Simulation summary

ordered Mg$_{0.5}$Zn$_{0.25}$Hg$_{0.25}$Se$_{0.5}$Te$_{0.5}$ (space group Amm2) by HSE06 hybrid DFT -> hole conductivity effective mass (directional harmonic mean) 0.316 m_0, mixing energy relative to Zn$_{3}$HgSe$_{2}$Te$_{2}$ and Mg$_{3}$HgSe$_{2}$Te$_{2}$ in the Amm2 structure 8.963 meV per atom
NbK$_{2}$FrO$_{4}$ (space group I-42m) by DFT (PBEsol) -> calculated bandgap 3.69 eV
ordered Sc$_{0.4}$In$_{0.4}$Ga$_{0.2}$N(100) (space group C2/m), t$_{film}$ = 9.2 Å by DFT (PBEsol) -> γ$_{surf}$ 2.60 J/m^2
IrB (space group Cmcm), (100) surface, 10.1 Å film by TASK -> work function Φ 4.60 eV
Sn$_{2}$TiS$_{2}$Te$_{2}$Se$_{2}$ (space group C2/m) by r2SCAN+D3(BJ) -> density ρ 5.296 g cm⁻³, ⟨d$_{NN}$⟩ 2.619 Å, lattice constant a 14.24 Å, lattice parameter b 3.701 Å, unit-cell edge length c 9.486 Å, interaxial angle β in the conventional cell 107.0 degrees
Ca4LuB3O10 (space group Cm) by PBEsol+D3(BJ) -> calculated max. energy gap near E$_{F}$ 4.349 eV, calculated energy of the lowest unoccupied state relative to the highest occupied state 4.349 eV
Pd$_{7}$Sc$_{3}$(100) (space group C2/m), t$_{film}$ = 21.1 Å by HSE12s -> work function Φ 3.62 eV
In$_{2}$CaGe$_{2}$ (space group P-3m1) by PET-OMat-S (machine-learned potential) -> min. optical phonon freq. at Γ (imag. as negative) 50.22 cm-1